Calculated properties

| compound | symmetry | functional | mean atomic volume [Å3/atom] |
|---|---|---|---|
| PoOI2 | P21/m | r2SCAN+rVV10 | 32 |